Relaxed structures from a DFT study of these cases:
- C on O's site with added H near the interface of amorphous Al2O3 on β-Ga2O3(-201)
- C on O's site near the interface of amorphous Al2O3 on β-Ga2O3(-201)

They can include metastable forms and reference structures, such as a clean host or a free molecule. Learned potentials proposed many of the starting structures, and made any amorphous part.

A periodic cell (Al48CGa60O161, charge +4), relaxed in r2SCAN:
270
Lattice="10.5862 0 0 0.3246 10.5813 0 0 0 25.3893" pbc="T T T"
Al 0.478 9.922 0.006
Ga 5.996 8.657 0.116
Ga 3.711 6.635 0.169
Ga 9.914 2.243 0.33
Ga 7.851 0.113 0.399
Ga 1.724 4.218 0.406
O 3.407 4.837 0.826
O 5.471 6.921 0.796
O 1.016 2.671 1.11
O 6.264 3.983 1.147
O 0.421 5.489 1.083
O 7.618 9.057 1.066
O 4.79 9.913 1.101
O 9.615 0.445 1.192
O 3.924 1.882 1.227
O 8.417 6.1 1.169
O 6.689 1.385 1.294
O 2.656 7.65 1.277
O 10.514 8.454 1.307
O 1.876 10.411 1.314
O 8.899 3.329 1.488
Ga 4.388 3.724 2.038
Ga 6.498 5.855 1.98
Ga 3.251 9.241 2.118
Ga 2.118 1.567 2.197
Ga 1.075 7.142 2.184
Ga 8.728 7.981 2.152
Ga 5.114 0.751 2.37
Ga 7.308 2.863 2.453
Ga 9.43 4.911 2.462
Ga 10.883 10.08 2.605
O 4.999 5.256 3.119
O 2.838 3.15 3.163
O 7.174 7.305 3.168
O 3.36 0.347 3.278
O 5.562 2.486 3.339
O 9.939 6.665 3.265
O 7.722 4.587 3.381
O 2.1 6.019 3.434
O 4.306 8.173 3.444
O 1.542 8.795 3.37
O 0.656 1.049 3.511
O 9.315 9.382 3.466
O 6.454 10.226 3.531
O 8.317 1.758 3.677
O 10.549 3.938 3.65
Ga 3.834 6.455 3.874
Ga 7.823 0.044 4.046
Ga 1.728 4.317 3.972
Ga 6.027 8.486 3.961
Ga 10.023 2.251 4.084
Ga 3.285 0.459 5.103
Ga 9.826 6.819 5.101
Ga 5.463 2.599 5.166
Ga 7.611 4.732 5.195
Ga 1.469 8.895 5.175
O 4.95 0.933 5.767
O 9.293 5.175 5.826
O 3.729 6.564 5.834
O 0.894 7.265 5.781
O 3.104 9.416 5.808
O 7.733 0.159 5.93
O 2.152 1.652 5.94
O 7.128 3.074 5.874
O 4.313 3.788 5.936
O 1.609 4.444 5.876
O 5.92 8.671 5.89
O 10.868 10.105 5.915
O 9.85 2.426 6.038
O 6.476 5.915 5.975
O 8.686 7.966 5.975
Ga 0.588 1.066 6.842
Ga 8.124 1.795 6.839
Ga 10.536 4.156 6.803
Ga 2.811 3.176 6.922
Ga 4.896 5.343 6.901
Ga 2.008 6.185 6.878
Ga 7.103 7.461 6.945
Ga 4.198 8.287 6.864
Ga 9.311 9.502 6.865
Ga 6.29 10.409 6.956
O 9.435 0.71 7.893
O 0.992 2.827 7.881
O 6.666 1.387 8.032
O 3.134 4.963 7.961
O 0.41 5.645 7.963
O 5.351 7.078 7.972
O 2.682 7.653 7.977
O 7.529 9.225 7.979
O 4.771 9.814 8.021
O 3.776 2.12 8.242
O 5.888 4.261 8.211
O 8.139 6.417 8.237
O 1.52 0.012 8.292
O 10.353 8.591 8.309
Ga 3.29 0.427 8.788
Ga 5.475 2.561 8.813
Ga 9.85 6.838 8.793
Ga 1.582 8.795 8.779
O 8.758 3.657 9.017
Ga 7.298 5.022 8.991
Ga 9.972 0.07 9.507
Ga 1.111 2.778 9.689
Ga 2.927 5.242 9.808
Ga 5.099 7.371 9.806
Ga 7.314 9.504 9.821
C 9.258 3.768 10.197
O 10.488 4.122 10.31
O 0.313 1.332 10.435
O 2.595 3.508 10.379
O 4.594 5.705 10.423
O 6.782 7.828 10.409
O 9.011 9.839 10.467
O 5.812 0.095 10.632
O 3.097 0.694 10.647
O 1.765 6.437 10.64
O 3.891 8.538 10.562
O 1.145 9.186 10.584
O 5.432 2.811 10.683
O 9.635 6.949 10.672
O 7.226 5.135 10.81
Ga 4.585 10.011 11.634
Ga 3.49 2.469 11.714
Ga 7.722 6.787 11.743
Ga 2.427 7.934 11.702
Ga 1.345 0.329 11.754
Ga 5.571 4.694 11.761
Ga 0.26 5.973 11.826
Ga 10.007 8.777 11.759
Ga 6.244 1.551 11.886
Ga 8.481 3.849 12.048
O 1.929 1.903 12.635
O 7.513 0.504 12.749
O 4.074 4.018 12.666
O 8.454 8.236 12.697
O 2.816 9.636 12.694
O 10.673 10.319 12.659
O 4.609 1.217 12.786
O 9.686 2.601 12.77
O 6.866 3.301 12.814
O 1.258 4.721 12.774
O 9.101 5.49 12.79
O 6.236 6.167 12.815
O 0.644 7.617 12.828
O 5.632 8.966 12.821
O 3.41 6.893 12.949
Ga 9.195 0.943 13.383
Ga 0.76 3.072 13.421
Ga 2.905 5.204 13.492
Ga 7.299 9.436 13.464
Ga 5.069 7.371 13.57
Al 2.722 9.769 14.504
Al 4.576 1.226 14.633
Al 6.844 3.395 14.71
Al 9.086 5.59 14.667
Al 0.525 7.708 14.716
O 4.387 10.152 14.939
O 6.228 1.752 14.952
O 8.535 3.943 14.995
O 1.232 0.328 15.12
O 10.738 6.02 15.097
O 9.022 1.027 15.186
O 0.675 2.988 15.222
O 5.609 4.574 15.248
O 2.124 8.283 15.225
O 2.814 5.082 15.275
O 7.936 6.749 15.329
O 7.2 9.552 15.276
O 3.447 2.362 15.38
O 5.247 7.428 15.386
O 9.91 8.815 15.426
Al 1.774 1.773 16.044
Al 6.368 6.131 15.979
Al 4.003 3.939 16.145
Al 7.209 0.738 16.168
Al 9.583 2.809 16.218
Al 5.484 9.104 16.237
Al 10.421 10.418 16.215
Al 1.312 5.197 16.488
Al 8.394 8.335 16.474
O 7.841 2.418 16.905
O 5.537 0.215 17.027
O 10.62 1.453 17.123
Al 2.283 8.369 17.084
O 10.42 4.23 17.187
O 1.412 6.829 17.332
O 3.892 9.118 17.302
O 8.643 10.295 17.269
O 2.611 4.226 17.45
O 6.899 5.283 17.413
O 6.698 8.141 17.365
O 0.974 9.551 17.449
O 2.528 1.102 17.567
O 5.051 3.53 17.675
O 9.253 7.212 17.71
Al 4.016 0.209 17.954
Al 6.924 3.433 18.11
Al 0.996 0.506 18.323
Al 8.194 5.934 18.394
Al 0.265 7.4 18.714
Al 3.779 4.131 18.752
Al 7.763 0.494 18.914
Al 10.186 4.087 18.935
O 8.432 4.232 18.985
O 6.625 1.896 19.135
Al 6.597 8.252 19.159
O 10.659 5.735 19.56
O 2.097 7.921 19.559
O 4.356 0.455 19.683
O 4.157 5.575 19.665
O 7.463 6.79 19.744
O 4.9 8.341 19.73
O 0.459 2.843 19.833
O 7.526 9.602 19.761
O 9.153 0.666 19.906
O 10.287 8.574 19.932
O 1.165 0.163 19.969
O 3.475 2.931 20.001
Al 3.582 7.183 20.134
Al 5.211 2.063 20.275
Al 1.928 3.045 20.813
Al 1.231 9.096 20.843
Al 4.405 9.716 20.809
Al 10.531 1.251 20.931
O 5.813 3.715 20.937
Al 9.061 9.565 20.907
Al 5.023 5.293 21.332
Al 0.319 5.801 21.311
Al 7.981 6.465 21.416
O 1.653 4.635 21.659
O 4.074 6.848 21.814
O 2.905 9.398 21.762
O 1.565 1.801 21.95
O 9.244 5.213 21.853
O 8.656 7.998 21.937
O 10.605 10.212 21.94
O 5.421 1.464 21.967
O 0.926 7.304 21.983
O 6.399 6.219 22.089
O 5.524 9.309 22.11
O 9.504 2.184 22.248
O 8.153 10.519 22.336
Al 6.167 0.053 22.747
Al 5.617 3.127 22.739
O 4.295 4.386 22.752
Al 5.484 7.621 22.827
Al 8.905 3.712 22.898
Al 2.653 4.734 23.147
Al 9.268 0.625 23.218
O 7.204 3.685 23.473
Al 3.115 9.377 23.548
Al 1.753 1.69 23.665
Al 0.996 7.347 23.717
Al 8.636 8.267 23.679
O 6.928 7.942 23.999
O 3.068 0.5 24.093
O 2.078 3.376 24.14
O 2.192 6.09 24.221
O 9.886 7.018 24.241
O 4.275 8.119 24.202
O 1.541 8.924 24.266
O 0.253 1.008 24.371
O 5.282 2.406 24.397
O 9.756 4.099 24.438
O 9.417 9.708 24.421
O 6.23 10.486 24.514
O 8.276 1.664 24.697
Al 4.504 0.957 25.108
Al 6.838 2.861 25.099
Al 9.609 5.634 25.285

A periodic cell (Al48CGa60O161, charge +3, net moment 1 μB), relaxed in r2SCAN:
270
Lattice="10.5862 0 0 0.3246 10.5813 0 0 0 25.3893" pbc="T T T"
Al 0.464 9.923 0.018
Ga 5.978 8.663 0.121
Ga 3.689 6.641 0.19
Ga 9.894 2.244 0.342
Ga 7.835 0.121 0.411
Ga 1.702 4.222 0.422
O 3.387 4.842 0.83
O 5.453 6.925 0.794
O 0.996 2.67 1.108
O 0.403 5.496 1.087
O 7.602 9.062 1.057
O 4.77 9.926 1.104
O 9.598 0.45 1.19
O 3.901 1.891 1.235
O 6.233 3.995 1.16
O 8.396 6.109 1.173
O 6.667 1.402 1.285
O 2.627 7.663 1.28
O 10.491 8.462 1.312
O 1.855 10.412 1.319
O 8.859 3.347 1.464
Ga 6.469 5.864 2
Ga 4.362 3.736 2.061
Ga 3.228 9.249 2.136
Ga 2.093 1.574 2.212
Ga 1.051 7.155 2.211
Ga 8.701 7.993 2.169
Ga 5.088 0.763 2.391
Ga 7.288 2.869 2.468
Ga 9.404 4.918 2.472
Ga 10.856 10.085 2.62
O 4.965 5.273 3.134
O 2.805 3.165 3.171
O 7.14 7.321 3.169
O 3.332 0.358 3.288
O 5.534 2.497 3.345
O 9.907 6.674 3.274
O 7.694 4.597 3.382
O 2.079 6.019 3.437
O 4.286 8.173 3.431
O 1.505 8.796 3.39
O 0.637 1.053 3.509
O 9.28 9.402 3.463
O 6.442 10.236 3.53
O 10.526 3.933 3.64
O 8.309 1.757 3.661
Ga 3.802 6.469 3.914
Ga 1.697 4.327 4.008
Ga 5.996 8.503 3.983
Ga 7.802 0.057 4.101
Ga 10.01 2.246 4.121
Ga 3.219 0.483 5.123
Ga 9.773 6.836 5.119
Ga 5.412 2.611 5.178
Ga 7.575 4.735 5.202
Ga 1.416 8.897 5.209
O 4.895 0.946 5.764
O 9.258 5.18 5.83
O 0.854 7.245 5.779
O 3.076 9.413 5.774
O 7.081 3.078 5.861
O 4.262 3.801 5.95
O 1.564 4.455 5.904
O 3.679 6.582 5.86
O 5.873 8.68 5.894
O 10.822 10.106 5.943
O 7.687 0.195 5.963
O 2.089 1.68 5.958
O 9.842 2.419 6.029
O 6.436 5.919 5.975
O 8.63 7.998 5.959
Ga 10.48 4.128 6.821
Ga 0.547 1.054 6.919
Ga 8.098 1.867 6.914
Ga 2.748 3.196 6.948
Ga 4.851 5.362 6.911
Ga 1.949 6.22 6.943
Ga 7.062 7.472 6.937
Ga 4.117 8.321 6.919
Ga 9.272 9.514 6.948
Ga 6.258 10.418 6.945
O 9.372 0.689 7.894
O 0.923 2.85 7.948
O 6.592 1.363 8.048
O 3.106 4.993 7.982
O 0.381 5.571 8.024
O 5.301 7.096 7.966
O 2.566 7.731 8
O 7.485 9.207 7.98
O 4.753 9.833 8.019
O 1.572 0.019 8.209
O 5.829 4.297 8.241
O 8.103 6.405 8.229
O 3.726 2.162 8.261
O 10.283 8.481 8.255
O 8.527 3.393 8.448
Ga 3.266 0.45 8.773
Ga 5.433 2.58 8.785
Ga 9.819 6.788 8.783
Ga 1.405 8.922 8.778
Ga 7.395 4.896 8.882
Ga 9.344 0.926 9.73
C 8.921 2.884 9.662
Ga 0.928 2.898 9.782
Ga 2.954 5.218 9.827
Ga 5.15 7.321 9.803
Ga 7.336 9.464 9.816
O 9.838 3.761 10.278
O 0.453 1.246 10.374
O 2.482 3.532 10.425
O 4.65 5.651 10.421
O 6.846 7.766 10.386
O 9.024 9.946 10.406
O 5.858 0.063 10.649
O 3.157 0.67 10.646
O 3.987 8.492 10.594
O 5.397 2.793 10.672
O 1.795 6.38 10.685
O 9.661 6.941 10.671
O 1.235 9.078 10.652
O 7.44 4.951 10.75
Ga 10.073 8.848 11.647
Ga 4.63 9.987 11.634
Ga 1.386 0.272 11.684
Ga 3.486 2.437 11.678
Ga 5.638 4.611 11.708
Ga 7.828 6.759 11.685
Ga 2.484 7.919 11.66
Ga 6.272 1.538 11.855
Ga 8.58 3.878 11.95
Ga 0.297 6.044 11.883
O 1.955 1.853 12.638
O 4.101 3.988 12.638
O 8.521 8.261 12.617
O 10.701 10.338 12.642
O 9.691 2.59 12.7
O 6.313 6.121 12.709
O 2.874 9.624 12.688
O 7.535 0.507 12.76
O 4.651 1.209 12.781
O 6.929 3.291 12.756
O 1.248 4.69 12.753
O 9.151 5.487 12.788
O 5.686 8.936 12.822
O 3.45 6.863 12.934
O 0.665 7.635 12.852
Ga 9.216 0.938 13.377
Ga 0.782 3.027 13.389
Ga 2.926 5.172 13.447
Ga 7.356 9.41 13.436
Ga 5.136 7.312 13.506
Al 2.762 9.756 14.48
Al 4.613 1.225 14.612
Al 6.865 3.405 14.631
Al 9.121 5.569 14.667
Al 0.55 7.709 14.697
O 4.423 10.153 14.937
O 6.263 1.77 14.955
O 8.552 3.924 14.992
O 1.263 0.299 15.126
O 10.768 6.016 15.099
O 9.059 1.028 15.181
O 0.682 2.949 15.191
O 5.64 4.577 15.21
O 2.828 5.057 15.238
O 2.155 8.273 15.213
O 7.973 6.74 15.306
O 5.295 7.413 15.334
O 7.241 9.547 15.255
O 3.477 2.35 15.371
O 9.943 8.811 15.424
Al 1.804 1.755 16.028
Al 6.404 6.128 15.958
Al 4.028 3.936 16.119
Al 7.248 0.733 16.152
Al 9.611 2.786 16.212
Al 5.517 9.095 16.197
Al 10.467 10.407 16.201
Al 1.342 5.2 16.471
Al 8.426 8.346 16.469
O 7.9 2.378 16.946
O 5.58 0.2 17.02
O 0.074 1.438 17.118
Al 2.314 8.361 17.053
O 10.455 4.216 17.172
O 1.449 6.824 17.332
O 6.718 8.127 17.345
O 3.928 9.1 17.282
O 8.674 10.276 17.256
O 2.641 4.229 17.428
O 6.93 5.277 17.392
O 1.007 9.534 17.451
O 2.564 1.086 17.556
O 5.077 3.538 17.655
O 9.279 7.212 17.703
Al 4.053 0.192 17.939
Al 6.952 3.427 18.097
Al 1.034 0.493 18.317
Al 8.211 5.94 18.385
Al 3.801 4.13 18.736
Al 0.295 7.411 18.713
Al 7.775 0.504 18.891
Al 10.208 4.093 18.921
O 8.453 4.24 18.975
O 6.628 1.903 19.135
Al 6.604 8.255 19.141
O 10.677 5.74 19.554
O 2.099 7.916 19.575
O 4.369 0.449 19.674
O 4.167 5.573 19.66
O 7.471 6.794 19.733
O 4.906 8.34 19.721
O 7.533 9.608 19.739
O 0.47 2.851 19.831
O 9.153 0.676 19.902
O 10.292 8.58 19.93
O 1.169 0.168 19.969
O 3.482 2.932 19.988
Al 3.59 7.18 20.13
Al 5.218 2.064 20.276
Al 1.938 3.052 20.814
Al 4.409 9.715 20.806
Al 10.531 1.26 20.928
O 5.814 3.714 20.946
Al 1.23 9.1 20.851
Al 9.059 9.577 20.902
Al 5.024 5.292 21.336
Al 0.32 5.804 21.309
Al 7.981 6.476 21.41
O 1.657 4.641 21.66
O 9.24 5.219 21.844
O 4.075 6.849 21.81
O 2.908 9.405 21.764
O 8.649 8.01 21.936
O 10.602 10.221 21.936
O 5.411 1.465 21.969
O 1.567 1.811 21.952
O 0.916 7.309 21.988
O 6.399 6.225 22.082
O 5.533 9.308 22.099
O 9.5 2.194 22.246
O 8.147 10.533 22.327
Al 6.162 0.056 22.751
Al 5.61 3.126 22.752
O 4.288 4.387 22.753
Al 5.479 7.627 22.83
Al 8.896 3.72 22.902
Al 9.26 0.633 23.223
Al 2.647 4.739 23.158
O 7.195 3.689 23.483
Al 3.104 9.387 23.555
Al 1.741 1.698 23.673
Al 0.984 7.352 23.725
Al 8.627 8.27 23.684
O 6.918 7.945 24
O 3.057 0.509 24.098
O 2.064 3.385 24.147
O 2.187 6.102 24.22
O 9.873 7.021 24.243
O 4.266 8.132 24.198
O 1.528 8.931 24.266
O 0.241 1.012 24.37
O 5.272 2.407 24.404
O 9.749 4.115 24.432
O 9.408 9.712 24.416
O 6.213 10.487 24.512
O 8.263 1.664 24.693
Al 4.492 0.959 25.126
Al 6.824 2.865 25.122
Al 9.591 5.641 25.296

A periodic cell (Al48CGa60O161, charge +3, net moment 1 μB), relaxed in r2SCAN:
270
Lattice="10.5862 0 0 0.3246 10.5813 0 0 0 25.3893" pbc="T T T"
Al 0.473 9.932 0.019
Ga 5.985 8.671 0.119
Ga 3.695 6.647 0.19
Ga 9.902 2.253 0.337
Ga 7.848 0.129 0.42
Ga 1.711 4.229 0.425
O 3.395 4.849 0.831
O 5.46 6.934 0.793
O 1.006 2.673 1.101
O 0.412 5.507 1.075
O 7.607 9.072 1.067
O 4.783 9.934 1.118
O 9.61 0.461 1.192
O 3.906 1.9 1.243
O 6.237 3.998 1.16
O 8.403 6.109 1.164
O 6.673 1.404 1.295
O 2.633 7.67 1.279
O 10.5 8.481 1.32
O 1.872 10.42 1.314
O 8.861 3.354 1.453
Ga 6.482 5.862 1.986
Ga 4.361 3.748 2.072
Ga 3.232 9.258 2.137
Ga 2.109 1.589 2.215
Ga 1.061 7.159 2.211
Ga 8.719 8.009 2.171
Ga 5.101 0.772 2.4
Ga 7.298 2.877 2.469
Ga 9.411 4.929 2.465
Ga 10.868 10.097 2.621
O 4.978 5.285 3.133
O 2.807 3.186 3.185
O 7.161 7.32 3.154
O 3.358 0.374 3.306
O 9.921 6.699 3.255
O 5.541 2.504 3.353
O 7.702 4.6 3.379
O 2.088 6.029 3.441
O 4.296 8.182 3.426
O 1.524 8.813 3.39
O 0.67 1.056 3.494
O 9.286 9.435 3.483
O 10.546 3.945 3.599
O 6.457 10.255 3.569
O 8.332 1.778 3.662
Ga 3.811 6.478 3.913
Ga 6.016 8.501 3.937
Ga 1.696 4.346 4.047
Ga 7.817 0.097 4.14
Ga 10.05 2.259 4.092
Ga 3.242 0.51 5.137
Ga 9.799 6.861 5.104
Ga 5.416 2.637 5.184
Ga 7.605 4.733 5.202
Ga 1.442 8.926 5.209
O 4.928 0.97 5.811
O 9.285 5.214 5.781
O 0.877 7.276 5.765
O 3.104 9.436 5.787
O 7.08 3.075 5.871
O 1.532 4.483 5.934
O 3.696 6.597 5.859
O 8.65 8.037 5.941
O 5.899 8.643 5.859
O 10.857 10.144 5.946
O 7.662 0.296 6.034
O 2.126 1.701 5.976
O 9.94 2.394 5.966
O 4.274 3.821 5.97
O 6.457 5.927 5.956
Ga 6.264 10.289 6.797
Ga 0.584 1.102 6.947
Ga 8.267 2.037 6.929
Ga 4.881 5.39 6.91
Ga 1.939 6.222 6.936
Ga 7.116 7.428 6.933
Ga 4.116 8.309 6.923
Ga 9.317 9.55 6.926
Ga 2.707 3.25 6.956
Ga 10.362 4.143 6.962
O 9.408 0.727 7.9
O 7.516 9.229 7.944
O 0.952 2.882 7.987
O 3.146 5.008 7.98
O 0.418 5.629 8.047
O 5.318 7.135 7.967
O 2.584 7.747 7.998
O 4.811 9.863 7.992
O 8.82 3.535 8.061
O 3.757 2.182 8.221
O 5.927 4.397 8.243
O 10.326 8.502 8.211
O 1.597 0.062 8.253
O 8.127 6.433 8.265
O 6.75 1.663 8.467
Ga 3.314 0.472 8.75
Ga 7.651 4.746 8.798
Ga 9.846 6.83 8.802
Ga 1.433 8.947 8.774
Ga 5.286 2.845 8.874
Ga 9.187 0.772 9.74
C 7.236 1.241 9.68
Ga 0.711 3.07 9.821
Ga 2.926 5.19 9.82
Ga 5.118 7.298 9.811
Ga 7.499 9.231 9.78
O 6.337 0.336 10.274
O 0.183 1.387 10.4
O 2.431 3.501 10.376
O 4.621 5.629 10.422
O 6.813 7.705 10.437
O 9.155 9.669 10.386
O 3.199 0.657 10.63
O 1.798 6.383 10.641
O 3.99 8.498 10.637
O 1.278 9.123 10.645
O 5.259 2.824 10.74
O 10.171 4.266 10.665
O 7.458 4.819 10.687
O 9.645 6.975 10.682
Ga 1.258 0.3 11.608
Ga 3.436 2.48 11.65
Ga 5.632 4.616 11.707
Ga 0.28 5.806 11.689
Ga 7.872 6.704 11.723
Ga 2.426 7.878 11.672
Ga 10.102 8.718 11.72
Ga 4.417 9.986 11.804
Ga 6.314 1.668 11.943
Ga 8.691 3.907 11.868
O 1.916 1.826 12.579
O 10.671 10.303 12.643
O 7.529 0.484 12.706
O 4.675 1.144 12.742
O 9.666 2.579 12.742
O 4.093 3.983 12.677
O 6.308 6.113 12.68
O 8.5 8.222 12.677
O 5.696 8.975 12.737
O 2.784 9.633 12.716
O 6.951 3.311 12.756
O 1.286 4.698 12.843
O 9.095 5.506 12.823
O 0.679 7.549 12.808
O 3.46 6.874 12.935
Ga 9.201 0.92 13.373
Ga 0.778 3.025 13.384
Ga 7.358 9.412 13.432
Ga 2.942 5.19 13.495
Ga 5.152 7.332 13.46
Al 2.717 9.751 14.504
Al 4.614 1.207 14.615
Al 6.88 3.413 14.633
Al 9.117 5.568 14.668
Al 0.538 7.676 14.657
O 6.266 1.768 14.917
O 4.4 10.134 14.896
O 8.557 3.924 15.021
O 1.236 0.3 15.141
O 10.761 6.005 15.126
O 9.034 1.004 15.176
O 0.681 2.941 15.192
O 5.645 4.573 15.213
O 2.129 8.257 15.211
O 7.219 9.554 15.242
O 2.856 5.085 15.287
O 7.97 6.737 15.325
O 5.312 7.426 15.288
O 3.474 2.338 15.36
O 9.938 8.793 15.407
Al 1.791 1.758 16.038
Al 6.397 6.129 15.956
Al 7.247 0.728 16.138
Al 4.027 3.924 16.127
Al 9.605 2.79 16.217
Al 5.507 9.091 16.181
Al 10.456 10.393 16.194
Al 1.337 5.192 16.484
Al 8.424 8.325 16.46
O 7.882 2.368 16.939
O 5.546 0.211 16.98
O 0.052 1.429 17.121
Al 2.297 8.345 17.051
O 10.452 4.204 17.183
O 8.658 10.262 17.249
O 6.702 8.127 17.335
O 3.913 9.094 17.26
O 2.62 4.186 17.439
O 6.911 5.278 17.399
O 1.451 6.808 17.355
O 0.992 9.521 17.451
O 2.548 1.075 17.556
O 5.067 3.529 17.657
O 9.271 7.207 17.709
Al 4.039 0.184 17.932
Al 6.942 3.42 18.096
Al 1.015 0.482 18.317
Al 8.202 5.933 18.385
Al 3.788 4.116 18.74
Al 0.287 7.404 18.718
Al 7.774 0.498 18.887
Al 10.201 4.087 18.929
O 8.445 4.232 18.971
O 6.622 1.893 19.131
Al 6.599 8.251 19.135
O 10.668 5.735 19.56
O 2.097 7.917 19.582
O 4.367 0.44 19.665
O 4.157 5.564 19.659
O 7.464 6.791 19.732
O 4.9 8.335 19.712
O 7.529 9.603 19.734
O 0.464 2.848 19.84
O 9.151 0.671 19.898
O 10.289 8.577 19.932
O 1.165 0.165 19.968
O 3.48 2.922 19.996
Al 3.586 7.173 20.128
Al 5.215 2.057 20.276
Al 1.934 3.049 20.819
Al 4.407 9.709 20.802
Al 10.529 1.257 20.929
O 5.815 3.71 20.942
Al 1.229 9.097 20.853
Al 9.056 9.574 20.9
Al 5.025 5.289 21.333
Al 0.318 5.803 21.313
Al 7.979 6.475 21.41
O 1.657 4.641 21.662
O 9.238 5.218 21.845
O 4.078 6.847 21.807
O 2.909 9.408 21.766
O 8.648 8.008 21.935
O 10.599 10.219 21.936
O 5.409 1.462 21.969
O 1.564 1.808 21.956
O 0.916 7.309 21.989
O 6.399 6.222 22.084
O 5.535 9.305 22.093
O 9.495 2.191 22.244
O 8.145 10.528 22.329
Al 6.159 0.053 22.752
Al 5.611 3.123 22.751
O 4.29 4.385 22.751
Al 5.481 7.626 22.829
Al 8.896 3.718 22.9
Al 9.259 0.632 23.224
Al 2.652 4.743 23.157
O 7.196 3.689 23.481
Al 3.108 9.392 23.556
Al 1.745 1.703 23.677
Al 0.99 7.356 23.725
Al 8.632 8.274 23.682
O 6.923 7.949 23.999
O 3.06 0.514 24.103
O 2.07 3.39 24.148
O 2.196 6.108 24.217
O 9.878 7.027 24.241
O 4.271 8.137 24.198
O 1.531 8.936 24.266
O 0.243 1.017 24.368
O 5.277 2.408 24.406
O 9.755 4.115 24.426
O 9.412 9.716 24.421
O 6.207 10.486 24.513
O 8.263 1.665 24.694
Al 4.494 0.964 25.132
Al 6.829 2.87 25.122
Al 9.598 5.641 25.289
